| Crystal | Space group | Method | Remark | Result |
|---|---|---|---|---|
| AuPdSn8 | C222 | DFT-r2SCAN | doubtful | electronic DOS in a window of about ±0.2 eV centered on the Fermi energy 0.400 states/eV per atom |
| Cu | Fm-3m | DFT (LDA) | - | electronic DOS in a window of about ±0.2 eV centered on the Fermi energy 0.287 states/eV per atom; average Fermi velocity 11.19 10⁵ m/s |